DFT results

C11b tungsten silicide, neutral vacancy on the Si sublattice (VSi), 27-atom supercell by PBE => density of states within about 0.4 eV of the Fermi level 0.322 states/eV per atom
molybdenum monocarbide in P6$_{3}$/mmc, No. 194, Sn on the Mo site (SnMo), 1 of 18 replaced by PBE => density of states within about 0.4 eV of the Fermi level 0.356 states/eV per atom
PbGe$_{5}$ in C2/m, No. 12 by r2SCAN+D3(BJ) => density of states within about 0.4 eV of the Fermi level 0.168 states/eV per atom
TiNbB$_{2}$ in Amm2, No. 38, neutral H interstitial ($\mathrm{H_{i}}$), 28-atom supercell by PBEsol (remark: doubtful: the average over energy may be far from the value at the Fermi level itself, and can even change the other way) => density of states within about 0.4 eV of the Fermi level 0.373 states/eV per atom
BiMoN$_{3}$, C on the N site (CN) (1-fold site) in a sheet, 16.7% C doping by LDA (remark: doubtful) => density of states within about 0.4 eV of the Fermi level 0.646 states/eV per atom
BaFe$_{2}$Al$_{9}$ in P6/mmm, No. 191, Cu on the Fe site (CuFe), 25% Cu doping by vdW-DF-C09 => density of states within about 0.4 eV of the Fermi level 0.321 states/eV per atom
MoW$_{2}$N$_{3}$ in R32, No. 155, Ta on the W site (TaW), 25% Ta doping by LDA => density of states within about 0.4 eV of the Fermi level 0.497 states/eV per atom
ordered PtSSe$_{0.5}$Te$_{0.5}$ in P3m1, No. 156, neutral vacancy on the S sublattice (VS) (site 2 of 2), 24-atom supercell by rev-vdW-DF2 => density of states within about 0.4 eV of the Fermi level 0.318 states/eV per atom
RhCo$_{2}$Ni in Pmm2, No. 25, Ru on the Co site (RuCo) (next to 6 Co, 2 Ni and 4 Rh), 25% Ru doping by AM05 => density of states within about 0.4 eV of the Fermi level 1.381 states/eV per atom, spin polarisation near the Fermi level -16.70 %, net spin moment of the cell 7.79 μB, largest spin moment on one atom 1.739 μB
Fe in I4/mmm by PBE => density of states within about 0.4 eV of the Fermi level 1.273 states/eV per atom, largest spin moment on one atom 1.583 μB [experiment: Fe (fcc, Fm-3m): ordered moment 0.7 μB (for Fe, metastable fcc phase)]
ordered MoP$_{0.5}$As$_{1.5}$ in Cm, No. 8, Si on the As site (SiAs) (site 1 of 3), 5.56% Si doping by PBEsol => density of states within about 0.4 eV of the Fermi level 0.335 states/eV per atom
dizirconium silicide in I4/mcm, No. 140 by PBE => density of states within about 0.4 eV of the Fermi level 0.584 states/eV per atom